DFT results

Within DFT-r2SCAN, an O atom (bonded to 3 Zn at 1.93 to 1.96 Å) in underdense amorphous InGaZnO4 of density 5.24 g/cm³ (defect-free, melt-quenched sample 5) (remark: such values missed their lab check; a learned potential made the glass) is found to have a quadrupole coupling C_Q of ¹⁷O of -3.08 MHz and a field-gradient asymmetry η of 0.72.